PBEsol gives GdCoAl5 [P4/mmm, no. 123] an elastic modulus C13 of 43.89 GPa, an elastic modulus C33 of 211.3 GPa, an elastic modulus C44 of 70.23 GPa, a maximum site-projected spin moment of 7.001 Bohr magnetons, a ν_H of 0.197 and a longitudinal sound velocity v_l (polycrystalline) of 6.336 km s⁻¹.
LDA gives BiTeF [P6_3mc, no. 186] an elastic modulus C13 of 24.34 GPa, an elastic modulus C33 of 44.64 GPa, an elastic modulus C44 of 1.94 GPa and a ν_H of 0.391.
r²SCAN gives Ta3Al [P4/mmm, no. 123] (constrained to the V3Al lattice) an elastic modulus C13 of 327.8 GPa, an elastic modulus C33 of 535.3 GPa, an elastic modulus C44 of 148.1 GPa, a ν_H of 0.354, a longitudinal sound velocity v_l (polycrystalline) of 5.850 km s⁻¹ and a transverse sound velocity v_t of the polycrystalline aggregate of 2.778 km s⁻¹.
r²SCAN predicts that CuPt4Ni3 [I4/mmm, no. 139] has an elastic modulus C13 of 189.8 GPa, an elastic modulus C33 of 278.6 GPa, an elastic modulus C44 of 124.4 GPa, a maximum site-projected spin moment of 1.011 Bohr magnetons, a ν_H of 0.322 and a longitudinal sound velocity v_l (polycrystalline) of 4.676 km s⁻¹.
PBEsol gives LuCuO2 [P6_3/mmc, no. 194] an elastic modulus C13 of 102.6 GPa, an elastic modulus C33 of 318.7 GPa, an elastic modulus C44 of 13.90 GPa and a ν_H of 0.374.
r²SCAN gives In2GaAl2Sb5 [I-4m2] an elastic modulus C13 of 37.23 GPa, an elastic modulus C33 of 75.15 GPa, an elastic modulus C44 of 34.38 GPa, a ν_H of 0.267, an estimated Vickers hardness (empirical correlation) of 4.181 GPa and a longitudinal sound velocity v_l (polycrystalline) of 4.147 km s⁻¹.
r²SCAN predicts that Ni8Zn [I4/mmm, no. 139] has an elastic modulus C13 of 166.9 GPa, an elastic modulus C33 of 281.2 GPa, an elastic modulus C44 of 134.2 GPa, a maximum site-projected spin moment of 0.659 Bohr magnetons, a ν_H of 0.299 and a longitudinal sound velocity v_l (polycrystalline) of 5.998 km s⁻¹.
r²SCAN gives ZrRuIr2 [P4/mmm] an elastic modulus C13 of 218.6 GPa, an elastic modulus C33 of 398.9 GPa, an elastic modulus C44 of 185.8 GPa, a ν_H of 0.291, a longitudinal sound velocity v_l (polycrystalline) of 5.400 km s⁻¹ and a transverse sound velocity v_t of the polycrystalline aggregate of 2.932 km s⁻¹.
PBEsol predicts that MgSn3C4N8 [R-3m, no. 166] has an elastic modulus C13 of 60.16 GPa, an elastic modulus C33 of 192.9 GPa, an elastic modulus C44 of 20.30 GPa, a ν_H of 0.343, a longitudinal sound velocity v_l (polycrystalline) of 5.177 km s⁻¹ and a transverse sound velocity v_t of the polycrystalline aggregate of 2.534 km s⁻¹.
PBEsol predicts that VRuPd2 [P4/mmm, no. 123] (constrained to the VRuCo2 lattice) has an elastic modulus C13 of 478.5 GPa, an elastic modulus C33 of 809.4 GPa, an elastic modulus C44 of 340.4 GPa, a ν_H of 0.319, a longitudinal sound velocity v_l (polycrystalline) of 8.167 km s⁻¹ and a transverse sound velocity v_t of the polycrystalline aggregate of 4.210 km s⁻¹.
r²SCAN gives Ga4BP5 [I-4m2, no. 119] an elastic modulus C13 of 64.95 GPa, an elastic modulus C33 of 175.0 GPa, an elastic modulus C44 of 76.96 GPa, a ν_H of 0.228, an estimated Vickers hardness (empirical correlation) of 9.843 GPa and a longitudinal sound velocity v_l (polycrystalline) of 6.783 km s⁻¹.
r²SCAN predicts that BiSbO4 [I41/amd] (on the lattice of BiVO4) has an elastic modulus C13 of 144.2 GPa, an elastic modulus C33 of 346.7 GPa, an elastic modulus C44 of 27.25 GPa, a ν_H of 0.427, a longitudinal sound velocity v_l (polycrystalline) of 5.482 km s⁻¹ and a transverse sound velocity v_t of the polycrystalline aggregate of 1.958 km s⁻¹.
PBEsol gives MgNb2C [R3m, no. 160] an elastic modulus C13 of 64.13 GPa, an elastic modulus C33 of 205.7 GPa, an elastic modulus C44 of 66.96 GPa, a ν_H of 0.261, a longitudinal sound velocity v_l (polycrystalline) of 6.220 km s⁻¹ and a transverse sound velocity v_t of the polycrystalline aggregate of 3.537 km s⁻¹.
r²SCAN predicts that CeNF [R-3m, no. 166] has an elastic modulus C13 of 94.70 GPa, an elastic modulus C33 of 201.9 GPa, an elastic modulus C44 of 70.67 GPa, a ν_H of 0.299, a longitudinal sound velocity v_l (polycrystalline) of 5.752 km s⁻¹ and a transverse sound velocity v_t of the polycrystalline aggregate of 3.079 km s⁻¹.
PBEsol gives CsCuSe [P63/mmc] an elastic modulus C13 of 15.19 GPa, an elastic modulus C33 of 60.65 GPa, an elastic modulus C44 of 16.89 GPa, an optical transition energy (median) of 3.841 eV, a ν_H of 0.258 and a longitudinal sound velocity v_l (polycrystalline) of 3.527 km s⁻¹.
PBEsol gives Ag2AuIn [P4/mmm, no. 123] (constrained to the Ni2AuIn lattice) an elastic modulus C13 of 368.5 GPa, an elastic modulus C33 of 386.5 GPa, an elastic modulus C44 of 156.5 GPa, a ν_H of 0.430, a longitudinal sound velocity v_l (polycrystalline) of 5.210 km s⁻¹ and a transverse sound velocity v_t of the polycrystalline aggregate of 1.821 km s⁻¹.
r²SCAN predicts that GaPbIO6 [P312, no. 149] has an elastic modulus C13 of 62.63 GPa, an elastic modulus C33 of 120.4 GPa, an elastic modulus C44 of 42.16 GPa, a ν_H of 0.309, a longitudinal sound velocity v_l (polycrystalline) of 5.052 km s⁻¹ and a transverse sound velocity v_t of the polycrystalline aggregate of 2.654 km s⁻¹.
r²SCAN predicts that CaCu2Ga [R-3m] has an elastic modulus C13 of 17.74 GPa, an elastic modulus C33 of 90.03 GPa, an elastic modulus C44 of 15.49 GPa, a ν_H of 0.277, a longitudinal sound velocity v_l (polycrystalline) of 4.553 km s⁻¹ and a transverse sound velocity v_t of the polycrystalline aggregate of 2.528 km s⁻¹.
r²SCAN predicts that SnCdS2 [P-3m1, no. 164] (constrained to the SnHgS2 lattice) has an elastic modulus C13 of 4.36 GPa, an elastic modulus C33 of 12.73 GPa, an elastic modulus C44 of 1.27 GPa and a ν_H of 0.316.
r²SCAN gives Li2ThBi2 [P-3m1, no. 164] an elastic modulus C13 of 22.34 GPa, an elastic modulus C33 of 64.81 GPa, an elastic modulus C44 of 21.84 GPa, a ν_H of 0.239, a longitudinal sound velocity v_l (polycrystalline) of 3.052 km s⁻¹ and a transverse sound velocity v_t of the polycrystalline aggregate of 1.786 km s⁻¹.
PBEsol gives ScGaAlN3 [P3m1, no. 156] an elastic modulus C13 of 93.96 GPa, an elastic modulus C33 of 505.0 GPa, an elastic modulus C44 of 118.4 GPa, a ν_H of 0.244, a longitudinal sound velocity v_l (polycrystalline) of 8.946 km s⁻¹ and a transverse sound velocity v_t of the polycrystalline aggregate of 5.203 km s⁻¹.
PBEsol predicts that Bi6TeO12 [R-3] has an elastic modulus C13 of 75.62 GPa, an elastic modulus C33 of 210.8 GPa, an elastic modulus C44 of 28.44 GPa, a ν_H of 0.369, a longitudinal sound velocity v_l (polycrystalline) of 3.969 km s⁻¹ and a transverse sound velocity v_t of the polycrystalline aggregate of 1.810 km s⁻¹.
PBEsol gives MgBe3SeTe3 [R3m, no. 160] an elastic modulus C13 of 29.42 GPa, an elastic modulus C33 of 116.0 GPa, an elastic modulus C44 of 21.59 GPa, a ν_H of 0.281, a longitudinal sound velocity v_l (polycrystalline) of 4.537 km s⁻¹ and a transverse sound velocity v_t of the polycrystalline aggregate of 2.505 km s⁻¹.
PBEsol gives CuCd2AlTe4 [I-42m, no. 121] an elastic modulus C13 of 40.94 GPa, an elastic modulus C33 of 65.05 GPa, an elastic modulus C44 of 24.83 GPa, a ν_H of 0.331, a longitudinal sound velocity v_l (polycrystalline) of 3.598 km s⁻¹ and a transverse sound velocity v_t of the polycrystalline aggregate of 1.808 km s⁻¹.